First-principles data

formula; space group; case; theory; largest principal refractive index in the long-wavelength limit; E_0 (Wemple-DiDomenico model) [eV]
Sr4ZrTi3O12; I4mm; gap: own; r²SCAN, with independent particles; 2.26; 6.2
LiSrN; No. 131; -; r²SCAN+rVV10 with the gap of HSE06, with independent particles; 2.45; 4.1
Zn4TeSe3; No. 160; -; r²SCAN+rVV10 with the gap of HSE06, with independent particles; 2.56; 5.5
Sr5Nb4O15; No. 165; gap: HSE06; r²SCAN with the gap of HSE06, with independent particles; 2.12; 8.4